Computed values

r²SCAN+SOC gives Ge substituting for Ga in RuIr6Ga (P4/mmm) (1 in 4) an electronic density of states near the Fermi level (within about 0.4 eV) of 0.675 states/eV per atom.